## Cd₈Te₇S (space group F-43m)
HSE06 hybrid DFT results
formation energy: -0.59 eV/atom

## cubic Sc2O3 (space group Ia-3)
r2SCAN0 results
formation energy: -3.95 eV/atom
measured: formation enthalpy -1906.7 kJ/mol, or -3.9523 eV/atom (298 K)

## Hg₅Te₄S (space group R3m)
HSE06+D3 results
formation energy: -0.18 eV/atom

## Bi₂Ir (space group P2₁/c)
r2SCAN+rVV10 results
formation energy: -0.06 eV/atom

## Cs2Sb3Te6 (space group C2/m)
r2SCAN+rVV10 results
formation energy: -0.43 eV/atom

## Sn₃PbO₈ (space group Immm)
r2SCAN meta-GGA results
formation energy: -1.63 eV/atom

## SnHf₃ (space group P6₃/mmc)
r2SCAN meta-GGA results
formation energy: -0.25 eV/atom

## AuRbS₃ (space group C2/c)
r2SCAN+rVV10 results
formation energy: -0.53 eV/atom

## ScBi₃S₆ (space group R-3)
r2SCAN+rVV10 results
formation energy: -0.83 eV/atom

## AlTi₂C MAX phase
r2SCAN meta-GGA results
formation energy: -0.78 eV/atom

## MgAgAs-type PbAuY
r2SCAN meta-GGA results
formation energy: -0.82 eV/atom

## HgY₂O₄ (space group P-3m1)
r2SCAN meta-GGA results
formation energy: -2.90 eV/atom

## EuMoO4 (space group I41/a)
r2SCAN meta-GGA results
formation energy: -2.77 eV/atom

## SnZnNa₂O₄ (space group Pc)
r2SCAN meta-GGA results
formation energy: -1.73 eV/atom

## C3A (Ca₃Al₂O₆) (space group R-3)
PBE0 results
formation energy: -3.06 eV/atom
measured: Ca3Al2O6 (Pa-3): formation enthalpy -861 kcal/mol (298 K)

## Al₂ZnGeN₄ (space group Pmn2₁)
r2SCAN+D4 results
formation energy: -1.04 eV/atom